First-principles data

We ran PBE on a 2D form of InGaS₂ and found that its calculated band gap is 1.88 eV. We ran PBEsol on the (11-20) surface of Al3NPAs (P3m1) (3.7 Å film) and found that its CBM depth below vacuum is 3.90 eV. We ran PBEsol on HfTi₂NbN₄ (C2/m) and found that its near-Fermi-level density of states (DOS, window half-width ≈ 0.4 eV) is 0.389 states/eV per atom. When the (11-20) surface of wurtzite HgTe (P63mc) (4.6 Å film) is calculated with PBEsol, the calculated E_g (direct) is 1.678 eV. When bulk HgTe (F-43m) is measured, the band gap is 0.0 eV (300 K). We ran revPBE on Mn₂HgS₃ (Imm2) and found that its magnetic moment per atom is 1.67 μB per atom. We ran HSEsol on BiSbSe₂Te (C2/m) and found that its calculated band gap is 0.53 eV. Experiment gives BiSbSe2Te (phase not stated) a band gap of 0.3 eV (single crystal, approximate, bulk gap of topological insulator). When NaBiSn₂O₆ (R3) is calculated with PBE0@PBE, the calculated largest spacing between adjacent energy levels near the Fermi level is 3.793 eV and the calculated energy gap between occupied and unoccupied states is 3.793 eV. When Sn2SeS3 (R-3m) is calculated with PET-MAD-S 1.6 (machine-learned potential), the incompressibility is 45 GPa. When the (112̄0) InGaZnO₄ surface (R3m) (d_slab = 6.6 Å) is calculated with PBEsol, the E_vac − E_VBM is 6.33 eV. When an yttrium-for-thorium substitution (YTh) in ThSiO₄ (I4₁/amd) (1/8 substitution) is calculated with MACE-MPA-0+D3(BJ) (machine-learned potential), the energy of substitution is 2.55 eV. When an arsenic-for-antimony substitution (AsSb) in trigonal SbI₃ (1/8 substitution) is calculated with r²SCAN+D3(BJ), the unit-cell parameter a is 7.409 Å, the lattice parameter c is 20.78 Å, the doped-site bond distance d_avg, averaged over the 6 nearest neighbours is 2.883 Å and the relative change in mean atomic volume is -1.193 %. When MgZnNF (P6̄m2) is calculated with SevenNet-0 (machine-learned potential), the cell volume per atom is 12.4 Å³/atom. When a copper-for-cobalt substitution (CuCo) in fluorite-type CoSi₂ (1/8 substitution) is calculated with PBE, the unit-cell parameter a is 5.381 Å, the doped-site bond distance d_avg, averaged over the 8 nearest neighbours is 2.403 Å and the relative change in mean atomic volume is 1.236 %. We ran PBEsol on the (111) surface of L12 Ni3Fe (Pm-3m) (8.1 Å film) and found that its avg. NN distance r_NN is 2.418 Å, its geometric slab thickness excluding atomic radii is 5.982 Å and its separation of the closest pair of atoms is 2.395 Å. When Si₅Ge₄Sn (R3m) is calculated with r²SCAN+rVV10 (remark: doubtful: it includes the strain energy of another functional's geometry), the ΔH_f is 0.07 eV per atom. We ran r²SCAN+D3(BJ) on In₃GaP₃As (Cm) and found that its calculated largest spacing between adjacent energy levels near the Fermi level is 0.945 eV and its calculated energy gap between occupied and unoccupied states is 0.945 eV.